At the PET-OMat-S (machine-learned potential) level, a (11-20) slab of silver copper bromide (AgCuBr2) (#160) (4.2 Å thick film) shows a γ_surf of 0.06 J/m². At the HSE06@PBE level, a (11-20) slab of indium aluminum phosphide (InAl2P3) (#156) (4.0 Å thick film) shows a calculated smallest direct gap of 2.992 eV. According to r2SCAN meta-GGA, yttrium aluminum nitride (YAlN2) (#123) has an average volume per atom of 12.1 Å3/atom. At the DFT (PBEsol) level, a (110) slab of HfPdBi intermetallic (#107) (9.6 Å thick film) shows an E_vac − EF of 4.05 eV. According to DFT-LDA, hafnium zirconium vanadium hydride (HfZrV2H8) (#166) has a DOS within ~0.4 eV of EF of 0.521 states/eV per atom. According to DFT-LDA, the point defect As_Ge in C3 Ge1 Si4 (#38) (sublattice concentration 1/4) (remark: doubtful: it includes the strain energy of another functional's geometry) has an energy of substitution of -0.43 eV. According to vdW-DF, an ultrathin sheet of 1T-TiSe2 (5-layer stack) has an E_vac − EF of 5.40 eV. According to DFT-LDA, the (11-20) surface of Li5TlIn (R3m) (4.6 Å film) (remark: doubtful) has a DOS within ~0.2 eV of EF of 0.511 states/eV per atom. According to PET-MAD-S 1.6 (machine-learned potential), the neutral point defect Ti_Ir in titanium iridium oxide (TiIrO4) (#65) (24 atoms per supercell, pure elements as reference) has an energy of formation of -7.26 eV. According to LAK, a (110) thin film of potassium sodium hydride (KNaH2) (~10 Å thick ({100} of the parent cubic lattice), outermost K replaced by Tl) has an ionization potential of 3.55 eV. At the WC level, a (0001) slab of Fe3Sn intermetallic (#194) (8.5 Å thick film) shows a DOS within ~0.2 eV of EF of 0.807 states/eV per atom, a spin polarisation of the electronic states near the Fermi level of -34.27 % and a largest atomic spin magnetic moment of 2.509 μ_B. At the HSE06@PBE level, an ultrathin sheet of Ga2 S1 Se1 (#156) (2-layer stack) (remark: doubtful) shows an EA of 3.92 eV. At the MACE-MPA-0 (machine-learned potential) level, La3Rh3SnSb2 (Amm2) shows an average volume per atom of 23.3 Å3/atom. In experiments on Si (Fd-3m), the density is 2.3 g/cm³ (bulk). At the DFT (PBE) level, Si (#63) shows a lattice parameter along the a axis of 3.859 Å, a lattice parameter b of 6.673 Å, a c-axis length of 6.370 Å, a crystallographic density Dx of 2.274 g/cm3, an average nearest-neighbor distance ⟨dNN⟩ of 2.366 Å and an average nearest-neighbor distance around Si (CN = 4) of 2.370 Å. According to DFT (PBE), O12 Se3 Te1 (#2) has a CBM effective mass of 0.71 m_0. At the DFT-LDA level, LaBi3Al4O12 (Im-3m) (remark: doubtful: it includes the strain energy of another functional's geometry) shows an enthalpy of formation of -2.60 eV per atom.